First-principles data

Formula	Space group	Method	ρ_calc [g/cm³]	Signed distance to the hull of all other phases (positive above) [meV/atom]	Cohesive energy Ec [eV/atom]
AuCs₅Sn₄	Cc, #9	r2SCAN meta-GGA	4.20	46	2.35